Q: What does r²SCAN give for Cd2Hg3S3Se2 in Imm2 (-1.2% biaxial strain in the (001) plane)?
A: The longest distance from Hg to its first shell of neighbours is 2.659 Å and the strain normal to the (001) plane is 1.813 %.

Task: estimate the GGA-PBEsol result for Zr2GeSiO8 in I-4, no. 82.
Answer: calculated band gap 4.1 eV

Q: What does M06-SX give for Ga2S2Se in Imm2, no. 44?
A: The calculated band gap is 2.0 eV.

Q: What does GGA-PBEsol give for BaSr2CaSe4 in P2/m (-3% uniaxial strain along [100], other dimensions held)?
A: The calculated band gap is 1.8 eV.

Q: What does GGA-PBEsol give for Zn3Al in C2/m (-2% biaxial strain in the (010) plane)?
A: The lowest optical phonon at the zone centre (negative if imaginary) is 85.67 cm⁻¹.

Task: estimate the SCAN+rVV10 result for Ag4SiGeTe6 in Cm, no. 8 (remark: doubtful: it includes the strain energy of another functional's geometry).
Answer: energy of formation 0.0 eV/atom

Task: estimate the GGA-PBEsol result for Ag5In in C2/m, no. 12.
Answer: energy of formation 0.0 eV/atom

Task: estimate the HSE result for La4Au2O in I4/mmm, no. 139.
Answer: volume 27 Å³/atom